{"formula": "Y3NbO7", "sg": "C2221", "xc": "r²SCAN", "Y 4d orbital occupancy per atom": 1.1, "centroid of the occupied Y 4d PDOS (E_VBM = 0) [eV]": -2.42, "Nb 4d orbital occupancy per atom": 2.5, "centroid of the occupied Nb 4d PDOS (E_VBM = 0) [eV]": -3.99, "O 2p orbital occupancy per atom": 4.9, "centroid of the occupied O 2p PDOS (E_VBM = 0) [eV]": -2.04}
{"formula": "PaVO4", "sg": "Cmmm", "xc": "r²SCAN", "electron m* (∥ c) [m_0]": 2.0, "electron effective mass along the a axis [m_0]": 5.0, "b-axis electron effective mass [m_0]": 5.7}
{"formula": "Zr4Ru3Rh", "sg": "Pmmm", "xc": "r²SCAN", "unscreened Drude plasma frequency ħω_p [eV]": 4.54, "lowest of the three principal unscreened plasma energies [eV]": 4.16, "first (lowest) plasmon energy [eV]": 11.60, "solar absorptance of an opaque sample [%]": 44, "visible light transmittance of a 10 nm film [%]": 27, "hyperbolic bandwidth [eV]": 0.00}
{"formula": "Y2C", "sg": "Fd-3m", "xc": "r²SCAN", "imaginary dielectric function ε2 (interband only) at 0.5 eV": 14, "imaginary dielectric function ε2 (interband only) at 0.75 eV": 20, "imaginary dielectric function ε2 (interband only) at 1 eV": 14, "imaginary dielectric function ε2 (interband only) at 1.25 eV": 8.4, "imaginary dielectric function ε2 (interband only) at 1.5 eV": 8.9, "imaginary dielectric function ε2 (interband only) at 2 eV": 11}
{"formula": "CsDyS2", "sg": "P63/mmc", "xc": "r2SCAN+rVV10", "remark": "4f levels left out", "hull distance [meV per atom]": 0.0, "density [g cm⁻³]": 5.25}
{"formula": "ScZr3Mo8", "sg": "R3m", "xc": "r²SCAN", "remark": "metallic, and in good metals electrons carry most of the heat", "K/G": 3.05, "longitudinal sound velocity vL [km/s]": 5.75, "vt [km/s]": 2.75, "mean sound velocity vm [km/s]": 3.09, "TD [K]": 350, "glass limit of κ_lat [W/(m·K)]": 0.90}
{"formula": "ordered Rb0.5Na0.5InBr4", "sg": "I-4m2", "xc": "r2SCAN+rVV10", "energy spacing of the two uppermost valence bands [eV]": 0.00}
{"formula": "Na3LiNp3Se8", "sg": "R-3m", "xc": "r2SCAN+rVV10", "calculated E_gap [eV]": 0.79}